Within HISS, a near-interface dangling-bond defect on a Si atom bonded to three O atoms, in SiO2 on (001) silicon (model 4) (3.3 Å into the amorphous SiO2 from interface 1, total charge +1, reaction: Si-H + H on an anion → bare Si + H2) (remark: one path at one site in one model; the same calculation in HSE06 missed its lab check) is found to have an initial-state energy EIS referenced to an isolated neutral DB, H2(g) and a hole at the silicon valence band edge of -1.67 eV, an energy of the activated complex (ref. neutral DB alone, H2(g) and one hole at the Si VB edge) of -0.53 eV and a FS energy vs. bare neutral DB, H2(g) and a hole at the Si VB edge of -0.84 eV.

Y- and Mo-codoped o-Hf0.5Zr0.5O2 (Pca2₁), Y at 12.5% and Mo at 6.25% of the cation sublattice (no applied stress, random alloy modelled by one Hf13Zr13Y4Mo2O64 SQS, single-domain, axis convention: 1 the longest axis, 3 parallel to P on the fluorite-referenced branch) was studied in PBEsol (remark: not checked against measurements), where its elastic modulus C44 equals 76 GPa, its elastic modulus C55 equals 67 GPa and its elastic modulus C66 equals 104 GPa.

Within transition-state theory with Eckart tunneling on PBE0-D3(BJ)//ωB97X-D3(BJ), the ligand-exchange pathway from In(C2H5)F2 + Zn(C2H5)2 to In(C2H5)2F + Zn(C2H5)F in the gas phase (remark: not checked against measurements; overstated, as the saddle lies below the reactants; the pair may be trapped as a complex) is found to have a log10 of the high-pressure-limit rate constant (cm³ molecule⁻¹ s⁻¹) at 100 °C of -10.6, a log10 of the high-pressure-limit rate constant (cm³ molecule⁻¹ s⁻¹) at 200 °C of -11.8, a log10 of the high-pressure-limit rate constant (cm³ molecule⁻¹ s⁻¹) at 300 °C of -12.5 and a log10 of the high-pressure-limit rate constant (cm³ molecule⁻¹ s⁻¹) at 400 °C of -13.0.

Within DD-r²SCAN + one-dimensional multiphonon theory with HSE06 coupling, a complex of H in an interstitial position and Ba substituting for Hf in baddeleyite-type hafnium(IV) oxide (spin-polarized, total moment 1 μB at charge state 0 and 0 μB at charge state -1, not the lowest-energy structure but a metastable one at charge state -1) (remark: one charge is never the lowest (negative U); the host also self-traps holes; from an extrapolated curve; such values missed their lab check badly, and real capture can be far faster) is found to have a direct MPE hole capture cross section at room temperature (initial charge -1) of 4.1e-15 cm².

The In primary knock-on atom (PKA) in indium monophosphide (InP) [F-43m] (individual trajectory, 144-atom cell, T = 0 K, struck atom bound to 4 P atoms and given 10.9 eV of kinetic energy, directed about 3° from [-1-1-1] and 68° from the direction of a bonding partner, P atom 4.4 Å forward along the recoil axis at a lateral offset of 2.2 Å) was studied in r²SCAN molecular dynamics (remark: may be off, as a trajectory didn't conserve energy well), where its ΔE_pot at 75.08 fs (relative to the pristine crystal) equals 5.95 eV, its ΔE_pot at 110.77 fs (relative to the pristine crystal) equals 6.75 eV, its ΔE_pot at 168.17 fs (relative to the pristine crystal) equals 7.69 eV, its ΔE_pot at 251.65 fs (relative to the pristine crystal) equals 9.15 eV, its ΔE_pot at 371.65 fs (relative to the pristine crystal) equals 7.18 eV and its ΔE_pot at 559.49 fs (relative to the pristine crystal) equals 7.16 eV.

An O atom (bonded to 1 In and 3 Zn; 3.42 Å from the defect) at an O vacancy holding one H (charge +1; as H on metal; the missing O was bonded to 3 In; nearest metals In at 1.7 Å, In at 2.0 Å, In at 3.3 Å, Zn at 3.5 Å and In at 3.6 Å) in amorphous In-Zn-O with In:Zn = 2:1 was studied in r2SCAN (remark: such values missed their lab check; a learned potential made the glass; includes a lasting rearrangement of the glass), where its ¹⁷O C_Q equals -2.63 MHz and its quadrupolar asymmetry equals 0.49.

The etch step (*NH)Si(CH3)3 + HF(g) → *NH2 + SiF(CH3)3(g) (HF breaking the last Si-N back bond) on (101) surface of α-cristobalite SiO2 with a single-silanol density of 4.9 nm⁻² (simulation cell of 1.63 nm²) was studied in transition-state theory on HSE06-D3(BJ)//r²SCAN+rVV10 with a CCSD(T) cluster correction (remark: r2SCAN+rVV10 missed its lab check on barriers; a higher saddle may lie on the way; the saddle covers only a later part of the step; this method's largest rise lies between other states), where its log10 k (k in s⁻¹, reaction from the adsorbed state, 25 °C) equals 3.3, its log10 k (k in s⁻¹, reaction from the adsorbed state, 250 °C) equals 7.3 and its log10 k (k in s⁻¹, reaction from the adsorbed state, 600 °C) equals 9.5.

Within RPBE, gallium sesquioxide (Ga2O3) [R-3c] (corundum lattice, sheared along [2-1-10] on the (0001) plane, remaining stresses kept at zero) (remark: not checked against measurements) is found to have a critical engineering shear strain at the stress peak of 13.2 %.

Within HSE06-D3(BJ) on r²SCAN+rVV10 geometries, one P atom on free-standing monolayer 1H-WS2 with one S vacancy in the upper face (remark: barely checked against measurements) is found to have an adsorption energy at the most favorable site (isolated-atom reference, positive if exothermic) of 5.01 eV and an energy of the most stable site referenced to the pristine-sheet adatom of -4.33 eV.

the gas-phase dissociation MoO2H(iPr-amd)⁻ → MoO2(iPr-amd)⁻ + H (iPr-amd: N,N'-diisopropylacetamidinato) was studied in ωB97M-V//ωB97X-D3(BJ) (remark: not checked against measurements), where its ΔE of dissociation at 0 K equals 2.30 eV.

Within PBEsol on HSE06 geometries, a complex of Te on a lattice site and In on a lattice site in diamond cubic elemental silicon [Fd-3m] (charge 0, spin 1/2, about C3v symmetry, nucleus: Si with 4 Si at 2.36 Å, 4.27 Å from the atom with the most spin, mean of 3 alike) (remark: the cell is far too small for this state; rough, as it's sensitive to the k-mesh; the isotropic part lacks core polarization) is found to have a Si-29 contact hyperfine constant of -13.4 MHz and an axial spin-dipolar term b of the ²⁹Si A-tensor (A∥ = a_iso + 2b) of 0.06 MHz.

Within RPBE//rev-vdW-DF2, the reaction CH3CH(CH3)OH* → CH3C(CH3)OH* + H* on Rh(111) precovered with 1.3 hfac per nm² (1.57 nm² cell, hfac: hexafluoroacetylacetonate) (remark: the clean surface's cell may differ in width) is found to have a coverage-induced shift of the transition-state energy from its clean-surface value, both relative to the gas phase of -0.09 eV.

Ir(cod)* + O* → Ir* + cyclo[CH(O)CH2CH2CHCHCH2CH2CH]* on Ir(100) (cod: 1,5-cyclooctadiene) was studied in RPBE//rev-vdW-DF2 (remark: only an estimate, as no saddle converged), where its E_act vs. separately adsorbed reactants equals 2.82 eV.

the gas-phase dissociative ionization e⁻ + Ga(OH)(Me-amd)2 → Ga(OH)(Me-amd) + Me-amd⁺ (rearranged) + 2 e⁻ (Me-amd: N,N'-dimethylacetamidinato) was studied in ωB97M-V//ωB97X-D3(BJ) (remark: not checked against measurements), where its 0 K thermochemical threshold energy equals 11.88 eV.

gaseous LaO(OH) (name: hydroxooxolanthanum) was studied in binary-encounter-Bethe (BEB) theory on G0W0 levels//ωB97X-D3(BJ) (remark: not checked against measurements), where its σ_max (total electron-impact ionization) equals 11.0 Å² and its energy of the electron-impact ionisation cross-section maximum equals 76 eV.

Within HSE06 ΔSCF on r²SCAN geometries, an O atom (neighbours Ga at 1.88 Å (which has 4 O), Zn at 1.97 Å (4 O), Ga at 2.00 Å (6 O)) in amorphous Ga-Zn oxide (Ga:Zn = 1:1) (defect-free, quenched sample 7) (remark: not checked against measurements; a learned potential made the glass) is found to have a core-electron binding energy shift ΔCEBE of O 1s from the O mean in the defect-free film of -0.11 eV.